Computed values

With RPBE on r2SCAN geometries, we obtain for vacancy-mediated manganese diffusion in cubic ruthenium aluminide (space group Pm-3m) (replacing ruthenium, with a ruthenium-site vacancy as its partner) (remark: not checked against measurements; an upper bound; activation energies built on it missed their lab check) an E_m (3D) of 2.10 eV and a maximum saddle-point energy of the dopant-moving jumps, with the lowest dopant–vacancy pair as zero of 2.01 eV. Calculations on hydrogen at the arsenic position (H_As) in zinc-blende gallium arsenide (charge state -2, H relaxed off-center, resembling an interstitial–vacancy pair) with HSE06 (remark: from a small supercell, whose images affect the defect strongly; rough, as an atom is too loosely held to be harmonic) yield a smallest eigenvalue of the on-site force-constant matrix of H of 0.8 eV/Å², a H self-force constant in the principal direction of intermediate stiffness of 0.9 eV/Å² and an on-site force constant of H along the stiffest direction of 11.8 eV/Å². With PBEsol on r2SCAN geometries, we obtain for the Ge primary knock-on atom (PKA) in cubic germanium (space group Fd-3m) (single 27.1 eV recoil along [0.69 1 -0.38] in a 144-atom cell at 0 K, 4-fold Ge coordination, launched 54° from the vector to a bonded neighbour, initial line of flight passing 1.3 Å from the Ge atom 4.5 Å ahead) (remark: not checked against measurements; may depend on the cell's size, as an interstitial ended nearer an image of its vacancy) a stored energy E_stored of the displacement damage after structural relaxation of 4.66 eV. With PBEsol, we obtain for Hf0.5Zr0.5O2 (polar orthorhombic Pca2₁) doped with Sr on 3.12% of the cation sublattice and charge-balanced by vacancies on 1.56% of O sites ((111) thin film under +2% epitaxial strain, equal biaxial, one Zr16Hf15SrO63 SQS supercell, single-domain, Cartesian 1 along the longest lattice vector of the polar cell, 3 along +P with fluorite as the zero of polarization) (remark: not checked against measurements) a piezoelectric modulus d33,f of a laterally clamped film along the surface normal of -0.87 pm/V. With HSE06 + Boltzmann transport with a constant relaxation time, we obtain for orthorhombic AlAuLa (space group Pnma) (r2SCAN-relaxed structure, b < c < a) (remark: the same calculation in r2SCAN missed its lab check on Hall coefficients for a constant mean free path) an ordinary R_H at 295 K (H ∥ a, low-field limit, negative if electron-like) of 4.54 ×10⁻¹⁰ m³/C, an ordinary Hall effect (OHE) coefficient in a weak b-axis magnetic field at 295 K (negative for electrons) of -3.52 ×10⁻¹⁰ m³/C, a R_H (ordinary, B → 0, B ∥ c, T = 295 K, negative if electron-like) of 2.05 ×10⁻¹⁰ m³/C and a direction-averaged ordinary low-field Hall coefficient R_H at 295 K (negative for electrons) of 1.02 ×10⁻¹⁰ m³/C. With rev-vdW-DF2 with spin-orbit coupling, we obtain for an α-In2Se3/α-In2Se3 bilayer (top layer fourfold side up, bottom layer fourfold side down, stacking AbBcA BaCcB) (biaxial strain of -2%, stacking sequence read from the bottom up, capital letters denote anions) (remark: not checked against measurements; a layer's own planes slip at some shifts, so it may keep its form only by symmetry) a valence-band maximum (VBM) at Γ vs. vacuum above the slab of -5.017 eV, a wavefunction weight on layer 1 from the bottom at the valence band edge E_v of 58 %, a wavefunction weight on layer 2 from the bottom at the valence band edge E_v of 42 %, an E_C(Γ) − E_vac,top of -4.567 eV, a fraction of the CBM state localized on layer 1 from the bottom of 48 % and a fraction of the CBM state localized on layer 2 from the bottom of 52 %. Calculations on beryllium at the hafnium position (Be_Hf) in monoclinic hafnium oxide (charge state -2, Be relaxed off-center, resembling an interstitial–vacancy pair) with r2SCAN yield a smallest eigenvalue of the on-site force-constant matrix of Be of 8.4 eV/Å², a Be self-force constant in the principal direction of intermediate stiffness of 16.5 eV/Å² and an on-site force constant of Be along the stiffest direction of 26.1 eV/Å². Calculations on gaseous NiCl(thf) (name: chloro(tetrahydrofuran)nickel) with ωB97M-V//ωB97X-D3(BJ) (remark: not checked against measurements) yield an adiabatic ionization potential of 7.42 eV. With r2SCAN, we obtain for an O atom (neighbours Ga at 1.81 Å (which has 4 O), Ga at 1.85 Å (4 O), Zn at 2.08 Å (4 O)) in am-InGaZnO4 (quenched structure 5, no defects) (remark: not checked against measurements; a learned potential made the glass) a ΔE_B(O 1s, initial state) with respect to the pristine-film O average of 0.60 eV. With PBE0-D3(BJ)//ωB97X-D3(BJ), we obtain for the gas-phase ion-pair formation e⁻ + LaCl3(NHMe2) → LaCl3⁻ + HNMe2⁺ + e⁻ (remark: not checked against measurements) a 0 K thermochemical threshold energy of 8.01 eV. Calculations on an O atom (bonded to 2 Ga and 2 Zn; 3.89 Å from the defect) at interstitial H (charge -1; as a hydroxyl; nearest metals Zn at 2.4 Å, Ga at 2.4 Å, Zn at 2.4 Å, Zn at 2.7 Å and Zn at 2.7 Å) in amorphous Ga-Zn oxide (Ga:Zn = 1:2) with r2SCAN (remark: not checked against measurements; a learned potential made the glass; metals trap two of the electrons, and in HSE06 such forms are almost never as stable as charge +1; without the cell's charged background, about 0.2 eV higher per unit of positive charge; with the core hole its sign may differ) yield a ΔE_B(O 1s, initial state) with respect to the pristine-film O average of 0.86 eV and an initial-state contribution to the O 1s binding energy shift, referenced to the same atom with no defect present of 0.36 eV. Calculations on orthorhombic GaK (space group Pnma) (r2SCAN-relaxed structure, b < c < a) with r2SCAN yield a Sharvin conductance per unit area through the (001) plane of 0.0447 ×10¹⁵ S/m², a Sharvin conductance per unit area through the (100) plane of 0.0390 ×10¹⁵ S/m², a Sharvin conductance per unit area through the (010) plane of 0.273 ×10¹⁵ S/m², a Sharvin conductance per unit area through the (110) plane of 0.250 ×10¹⁵ S/m², a Sharvin conductance per unit area through the (101) plane of 0.0456 ×10¹⁵ S/m² and a Sharvin conductance per unit area through the (011) plane of 0.225 ×10¹⁵ S/m². Calculations on SiO2 in non-crystalline form (cell size: 108 atoms, number of cells: 5) with r2SCAN+rVV10 (remark: a learned potential made the glass) yield a theoretical E_g at Γ (median, tail states counted) of 6.23 eV. Calculations on the reaction O-H* + Hf(NMe2)4 → O-Hf(NMe2)3* + HNMe2 (Hf(NMe2)4 = tetrakis(dimethylamido)hafnium) at a full inhibitor layer of butylphosphonic acid (bound by BuPO3H2 + OH* → PC4H10O3* + H2O; 5.4 per nm²) on amorphous Al2O3 with 7.2 OH/nm² (surface cell area 1.11 nm², p = 10 Pa) with transition-state theory on rev-vdW-DF2//r2SCAN+rVV10 (remark: not checked against measurements; from a constrained structure, not a true saddle; one patch of a glass that a learned potential made; the reference layer relaxed to a lower form; the slab has a lower form; with estimated vibrations) yield a log10 k_fwd (k_fwd in s⁻¹, adsorbed reactant) at 250 °C of -133.4. Calculations on a free pair of neutral zinc and gallium atoms (unrestricted formalism, lowest electronic state obtained) with scalar-relativistic ωB97M-V (remark: unlike r2SCAN's) yield a 2M_S at R = 0.4 Å of 1 and a 2M_S at R = 1.4 Å of 1. With r2SCAN+rVV10//rev-vdW-DF2, we obtain for the reaction CH2C* → CH2* + C* on Pt(111) (remark: the same calculation in rev-vdW-DF2 missed its lab check) an intrinsic activation energy of the surface step, from the adsorbed reactant of 2.07 eV. Calculations on an O atom (neighbours Ga at 1.85 Å (which has 4 O), Ga at 1.89 Å (4 O), Ga at 1.91 Å (5 O)) in amorphous phase of In-Ga-Zn-O with 1:2:1 cation stoichiometry (pristine, quenched model 1, 1 eV broadening, energies calibrated against the measured ZnO peak) with LAK with a full core hole on r2SCAN geometries (remark: such values missed their lab check; a learned potential made the glass) yield an O K-edge absorption onset at a cross section of 0.25 Mb of 533.29 eV, an E_centroid (O K-edge XAS, 528–548 eV) of 538.94 eV, a position of the 1st of 2 absorption peaks at the O K edge of 534.8 eV and an E_peak (O K-edge XAS, 2nd of 2 peaks) of 537.6 eV. Calculations on Ni(TMEDA)Cl2* conversion to Ni(TMEDA)Cl* by reaction with Al(C2H5)2* (by-product Al(C2H5)2Cl*) on the Al/Ni-terminated NiAl(110) slab (tmeda: tetramethylethylenediamine) with harmonic transition-state theory on RPBE//rev-vdW-DF2 (remark: further bonds break past the saddle) yield a 200 °C forward rate constant per site at unit coverages, log10(k/s⁻¹) of 6.6, a 300 °C forward rate constant per site at unit coverages, log10(k/s⁻¹) of 7.5, a 400 °C forward rate constant per site at unit coverages, log10(k/s⁻¹) of 8.2 and a log10(k_rev/s⁻¹) at 300 °C, per site at unit coverages of 1.6. Calculations on α-ThSi2-type lanthanum disilicide (r2SCAN lattice parameters and atomic positions) with PBEsol yield a Fermi velocity averaged over the Fermi surface of 6.68 ×10⁵ m/s. With HSE06 on r2SCAN geometries, we obtain for an O atom (neighbours Ga at 1.84 Å (which has 4 O), Zn at 1.94 Å (4 O), In at 2.06 Å (5 O); 2.62 Å from the defect) at an O vacancy (charge +1; the missing O was bonded to 1 In, 1 Ga and 2 Zn; nearest metals Zn at 2.2 Å, Ga at 2.3 Å, In at 2.5 Å, Zn at 2.7 Å and Zn at 2.9 Å) in amorphous In-Ga-Zn oxide (In:Ga:Zn = 1:1:2) (remark: a learned potential made the glass; this form is never the stable one in HSE06) a s-like net spin within the atom's PAW radius of 0.008 electrons and a p-orbital spin population in the atom's PAW sphere of 0.042 electrons. With PBEsol, we obtain for the Σ11 (995)/(-3 -3 13)[1-10] asymmetric tilt grain boundary in fcc Ir (remark: not checked against measurements) a W_sep of 5.04 J/m^2. Calculations on HfCl4 adsorbed on a full inhibitor layer of ethanol (bound by EtOH → C2H5O* + ½ H2; 6.7 per nm²), less one molecule per cell, on bare TiN(100) (1.78 nm² cell) with transition-state theory on rev-vdW-DF2//r2SCAN+rVV10 (remark: not checked against measurements; it binds more strongly between the inhibitors; with estimated vibrations) yield a log10[k_des,mol (s⁻¹)] at 150 °C of 12.5. With G0W0 from r2SCAN + r2SCAN relaxation energies, we obtain for oxygen at the fluorine position (O_F) in rutile magnesium fluoride (remark: the host's gap may be too narrow; not converged with the cell's size; not checked against measurements) a (0/−) charge transition level above the VBM of 7.38 eV. Calculations on Mo_S in free-standing monolayer 2H-WS2 with HSE06 (remark: a lower bound, as the guest's own compounds aren't counted; not checked against measurements) yield a neutral defect formation energy (W-rich, Mo from bcc Mo) of 3.93 eV and a neutral defect formation energy (S-rich, Mo from bcc Mo) of 5.30 eV.